Simulation summary

Formula	Space group	Case	Functional	Result
Au₄Ga₂In	#166	(101̄1) surface plane, 10.9 Å thick film	PBEsol	E_surf 0.6 J/m2
Al₆IrNb₄Rh	#164	-	MS-B86bl	V/N 15 Å3/atom
MgNbPt₂	#123	neutral antisite niobium on the magnesium sublattice (NbMg), 32-atom supercell, referenced to the pure elements	PBEsol	E_form 1.5 eV
As₂YbZn₂	#164	(112̄0) surface plane, 4.1 Å thick film	PBEsol	CBM depth below vacuum 3.3 eV
Al₃CuNb₂	#166	lead on the aluminum site (PbAl), substitution level 1/12	HSE06	calculated occupied-unoccupied gap 0.000 eV
AgCu₃S₈Sb₄	#6	-	r2SCAN	V/N 22 Å3/atom
AlFeHfPt	#216	(110) surface plane, 10.9 Å thick film	MACE-MPA-0 (machine-learned potential)	E_surf 1.6 J/m2
IrMg₆	#63	-	r2SCAN+D3(BJ)+SOC	density of states N(E) averaged over approximately EF ± 0.4 eV 0.429 states/eV per atom